Simulation summary

| Crystal | Space group | System | Functional | Remark | Result |
|---|---|---|---|---|---|
| wurtzite beryllium monoxide | #186 | boron-for-oxygen substitution (BO), charge -3 | DFT-PBEsol | - | distance from B to Be (the 2 nearest Be) 1.69 Å; stretching force constant between B and Be (the 2 nearest Be) 13.9 eV/Å²; distance from B to Be (the 3rd to 4th nearest Be) 1.75 Å; stretching force constant between B and Be (the 3rd to 4th nearest Be) 10.6 eV/Å²; distance from B to Be (the 5th nearest Be) 1.78 Å; stretching force constant between B and Be (the 5th nearest Be) 7.5 eV/Å² |
| A-lanthanum sesquioxide | - | complex formed by a silicon-for-lanthanum substitution and an oxygen vacancy (SiLa–VO), charge 0, spin 1/2, on the O site with 4 La at a mean 2.39 Å, about Cs symmetry, nucleus: Si with 3 O at 1.71 to 1.74 Å, part of the defect, 3.96 Å from the atom with the most spin | PBEsol on HSE06 geometries | this charge is never the stable one | net spin on the atom (in its Voronoi cell) 0.009 electrons |
| partially Cl-substituted H–Si(111), one H per top Si atom before 7.8 H→Cl exchanges per nm² | - | one impact of a neutral 50 eV Ar atom, incident along the normal, on a line that passes 1.72 Å from Cl 2.1 Å above the top and 1.72 Å from Si at the top, slab at 0 K, depths below the host's highest atom, negative above it | r2SCAN molecular dynamics | one trajectory, not a mean | distance from the projectile to its nearest atom (at 0.8 fs) 3.70 Å; distance from the projectile to its nearest atom (at 5 fs) 3.14 Å; distance from the projectile to its nearest atom (at 9.2 fs) 2.62 Å; distance from the projectile to its nearest atom (at 13.5 fs) 2.19 Å; distance from the projectile to its nearest atom (at 17.9 fs) 1.94 Å; distance from the projectile to its nearest atom (at 22.5 fs) 2.00 Å |
| monoclinic hafnium(IV) oxide | #14 | iridium-for-hafnium substitution (IrHf), charge 0, spin 1/2, about C1 symmetry, nucleus: O with 3 Hf at 2.08 to 2.13 Å, 2.67 Å from the atom with the most spin | PBEsol on HSE06 geometries | - | isotropic ¹⁷O hyperfine coupling a -23.5 MHz; axial ¹⁷O hyperfine coupling b (A∥ = a + 2b) -12.5 MHz; quadrupole coupling eQVzz/h of ¹⁷O 0.57 MHz; net spin on the atom (in its Voronoi cell) 0.084 electrons |
| AlN(10-10) with one OH on each surface Al atom and one H on each surface N atom | - | surface O atom (bonded to Al, and to B of the adsorbate; 0.1 Å below the adsorbate-free surface's top heavy atom) beside intact adsorbed BCl3, coverage 1.08 per nm² | HSE06 ΔSCF on r2SCAN+rVV10 geometries | its lab check passed, but had no case like this; the surface is metastable, as it has a lower form; a bond of the surface opens | core-level O 1s binding energy (from the vacuum level of the adsorbate-free surface, calibrated to one measured line) 535.43 eV |
| p(2×2) asymmetric-dimer phase of clean Si0.5Ge0.5(100) | - | C atom (bonded to 2 F and C, and to Si of the surface) of intact adsorbed hexafluorobutadiene, coverage 0.82 per nm² | r2SCAN ΔSCF on r2SCAN+rVV10 geometries | not checked against measurements; one random arrangement of the alloy | core-level C 1s binding-energy shift (relative to C bonded to 2 F and C in gaseous C4F6) -2.58 eV; initial-state part of the C 1s shift (relative to C bonded to 2 F and C in gaseous C4F6) -0.63 eV; final-state (screening) part of the C 1s shift (relative to C bonded to 2 F and C in gaseous C4F6) -1.95 eV |
| H-passivated 2×1 Ge(100) surface with each dimer atom capped by a single H | - | recoil ejection of H from the surface, kick along the outward normal to the H atom, which has 1 H-Ge bond to the surface and is outermost, 1.28 nm² cell at 0 K | DFT-r2SCAN | - | length of its H-Ge bond to the surface (before the kick) 1.55 Å; Bader charge of the kicked H (before the kick) -0.28 e |
| H at an interstitial site in amorphous In-Ga-Zn oxide (In:Ga:Zn = 1:1:4 at. ratio) | - | 156-atom sample no. 6, Fermi level at the conduction band minimum, against ½H2 | HISS | a learned potential made the glass; not checked against measurements | formation energy at the most stable site (charge -1, as a hydroxyl beside two trapped electrons) 0.25 eV |
| oxidative addition reaction [Cu(acac)] + H2O → [CuH(acac)(OH)] in the gas phase | - | acac: acetylacetonate | ωB97M-V//ωB97X-D3(BJ) | this method missed its lab check on transition metals' reaction enthalpies; a species has a lower, rearranged form | reaction enthalpy at 298 K 107.0 kJ/mol; Gibbs energy of reaction at 100 °C and 1 bar 162.8 kJ/mol; Gibbs energy of reaction at 200 °C and 1 bar 177.8 kJ/mol; Gibbs energy of reaction at 300 °C and 1 bar 192.5 kJ/mol; Gibbs energy of reaction at 400 °C and 1 bar 207.0 kJ/mol |
| reaction Ru(chd)(CO)3(g) + Al(C2H5)3(g) → RuAl(s) + chd(g) + 3 C2H4(g) + 3 CO(g) + 3/2 H2(g) | - | chd: 1,3-cyclohexadiene | ωB97M(2) with measured sublimation enthalpies and rev-vdW-DF2's formation energy of the solid | the same calculation in ωB97M-V missed its lab check | reaction enthalpy at 298 K 3.52 eV |
| luzonite Ga0.75Al0.25As | - | cobalt-for-gallium substitution (CoGa), an ordered alloy | DFT-r2SCAN | - | distance from the Co atom to its nearest neighbour, As (charge -1) 2.38 Å; displacement of the Co atom from the lattice site (charge -1) 0.00 Å |
| monoclinic zirconium(IV) oxide | #14 | selenium-for-oxygen substitution (SeO), on the O site with 4 Zr neighbours at a mean 2.21 Å, net spin 0 μB at charge +4 and 1 μB at charge +3, in a metastable form at charge +3 | DFT-HSE06 | it has rearranged away from the named sites; one charge is never the lowest (negative U) | transition level above valence band (+4/+3) 2.83 eV; transition level below conduction band (+4/+3) 2.46 eV |
| Ru(0001) with no preadsorbed species | - | band of the antisymmetric deformation of CH3 bonded to In (4 modes per cell) at the reacting site after the step InMe3 → InMe2* + Me*, 1.0 nm² cell | DFT-PBEsol | not checked against measurements; the product may have lower forms | infrared intensity (per cell, field normal to the surface) 0.2 km/mol |
| pyridine⁺/Pt(CO)2⁻ ion-pair formation from gas-phase Pt(CO)2(py) by electron impact, e⁻ + Pt(CO)2(py) → Pt(CO)2⁻ + pyridine⁺ + e⁻ | - | py: pyridine | ωB97M-V//ωB97X-D3(BJ) | not checked against measurements | thermochemical threshold energy at 0 K 8.86 eV |
| clean (110) facet of NiAl | - | ordered monolayer of the thiol C10H5F17S (R-SH → RS* + ½ H2, R = 1H,1H,2H,2H-perfluorodecyl), 2.89 molecules per nm², 1 per cell | optB88-vdW on rev-vdW-DF2 geometries | not checked against measurements | reaction energy per molecule (from the uncoated surface and the gas, negative if favourable) -2.21 eV |
| tetragonal SrTiO3 | I4/mcm | Tc on Ti's site, charge -1, spin 1, about C2h symmetry, nucleus: Ti with 6 O at 1.87 to 2.00 Å, 3.88 Å from the atom with the most spin, mean of 2 alike | PBEsol on HSE06 geometries | hardly checked against measurements for such a metal; some of the distortion may be the host's own | isotropic ⁴⁷Ti hyperfine coupling a 0.46 MHz; axial ⁴⁷Ti hyperfine coupling b (A∥ = a + 2b) -0.35 MHz |